Simulation summary

Calculations on rhombohedral Cd2 O8 Pt3 in R-3m, no. 166 with HSE06 yield a calculated smallest direct gap of 3.36 eV, a bandgap calculated with spin–orbit coupling (SOC) of 3.36 eV and a calculated smallest direct gap including spin–orbit coupling (SOC) of 3.40 eV.